ZrSi2 (Cmcm) was studied in r²SCAN+rVV10, where its work of adhesion to MgO(001) by r2SCAN+rVV10 equals 0.67 J/m², its energy of the interface with MgO(001) by r2SCAN+rVV10 equals 2.27 J/m² and its wetting ratio with MgO(001) by r2SCAN+rVV10 equals 0.20.